Ti2BiO (space group I4/mmm) / DFT-r2SCAN / formation energy -1.3 eV/atom
In32Te15S31Cl2 (space group Cm) / DFT-r2SCAN / formation energy -0.6 eV/atom
B2 PtAl / DFT-r2SCAN / formation energy -1.0 eV/atom [observed: PtAl (P213): formation enthalpy = -47.95 kcal/mol (298 K)]
Sn2Si15 (space group P2221) / r2SCAN+rVV10 / formation energy 0.1 eV/atom
Mo5Pd3 (space group C2/m), no spin / DFT-r2SCAN / formation energy 0.0 eV/atom
KCa4P2Br3 (space group R-3m) / DFT-r2SCAN / formation energy -1.8 eV/atom
Zn10Ti19O48 (space group C2) / DFT-HSE06 / formation energy -2.7 eV/atom
BaSiSe3 (space group Pnma) / DFT-r2SCAN / formation energy -1.3 eV/atom
Y7Co8O24 (space group Cm) / DFT-r2SCAN / formation energy -2.4 eV/atom
Ta5SeS2 (space group P4mm) / r2SCAN+D4 / formation energy -0.7 eV/atom
BaSrGeSi3 (space group Pnma) / DFT-r2SCAN / formation energy -0.5 eV/atom
ZrTa2C3 (space group C2/c) / DFT-r2SCAN / formation energy -0.8 eV/atom
SrY3Sc4S8 (space group P2/m) / DFT-r2SCAN / formation energy -2.2 eV/atom
Ag5Al25Se2S38 (space group C2) / DFT-HSE06 / formation energy -1.1 eV/atom
TcHg7GeAs6P6 (space group R3) / r2SCAN+rVV10 / formation energy 0.2 eV/atom
Ta3In2C2 (space group P63/mmc) / DFT-r2SCAN / formation energy -0.5 eV/atom
Lu2S3 (lutetium sesquisulfide) (space group R-3m) / r2SCAN+D4 / formation energy -2.3 eV/atom
Ca2GeO4 (dicalcium germanate) (space group Fd-3m) / DFT-r2SCAN / formation energy -2.7 eV/atom
PtTeO3 (space group C2/m) / HSE06+D3 / formation energy -0.7 eV/atom
FeAsO3(SO4) (space group P-3) / r2SCAN+U+rVV10 / formation energy -1.5 eV/atom
RbTaTeO6 (space group Imma) / DFT-r2SCAN / formation energy -2.1 eV/atom
TaSn2 (space group Fddd) / DFT-r2SCAN / formation energy 0.0 eV/atom
Ag8Ta7PoF48 (space group Cmmm) / DFT-r2SCAN / formation energy -2.8 eV/atom
Co4Ni5 (space group I4/mmm) / DFT-r2SCAN / formation energy 0.0 eV/atom
Sr3TeS2 (space group Immm) / r2SCAN+rVV10 / formation energy -2.3 eV/atom
chalcopyrite MgSnP2 / DFT-HSE06 / formation energy -0.4 eV/atom
Tl2MoO6 (space group P2/c) / DFT-r2SCAN / formation energy -1.4 eV/atom
Tm5SiS5 (space group C2/m) / DFT-r2SCAN / formation energy -2.1 eV/atom
Cs20IrAs3S16F8 (space group C2) / DFT-r2SCAN / formation energy -1.6 eV/atom
Ti2BiAs (space group P6_3/mmc) / OFR2 / formation energy -0.7 eV/atom
CuV2O6 (copper(II) metavanadate) (space group Cmmm) / DFT-HSE06 / formation energy -2.0 eV/atom
HgAu7TcSb7F48 (space group P-1) / r2SCAN+rVV10 / formation energy -2.0 eV/atom